fragmentation of gaseous RhF(OH) into RhF and OH⁻ upon electron capture by PBE0-D3(BJ)//ωB97X-D3(BJ) (remark: not checked against measurements) → Eth (thermochemical, 0 K) 1.85 eV